free-standing SnO$_2$(001) (α-PbO$_2$-type parent phase, Pbcn, No. 60, thickness of 2 cation layers), hkl relative to a 4.7 Å × 5.7 Å × 5.2 Å cell, unpassivated / r2SCAN on r2SCAN+rVV10 geometries (remark: not checked against measurements) / energy of the parent bulk crystal relative to bulk rutile (P42/mnm) 50.4 meV per cation